DFT results

Within HISS, P replacing In near the interface of Al₂O₃ on In-terminated InP(001) (0.9 Å into the InP from interface 1, the upper cation-terminated (001) face of InP against Al2O3, at a site bonded to 2 O + 2 P) (remark: one site in one model; a metastable level in HSE06; includes a wider rearrangement of the stack; a charge may be bound only by the small cell; the same calculation in HSE06 missed its lab check) is found to have a transition level above valence band of InP (+1/0) of 1.04 eV.